Computed values

Q: What does HSE06 on r2SCAN geometries give for an O atom (bonded to 3 In and 1 Ga; 3.66 Å from the defect) at interstitial H (charge -1; as H on metal; nearest metals Ga at 1.6 Å, Ga at 2.3 Å, In at 2.5 Å, Ga at 3.0 Å and Ga at 3.2 Å) in non-crystalline InGaZnO4 formed by cooling at 270 kelvin per picosecond (remark: such values missed their lab check; a learned potential made the glass; usually not the lowest form at this charge)?
A: The oxygen-17 quadrupolar coupling C_Q is -3.34 MHz.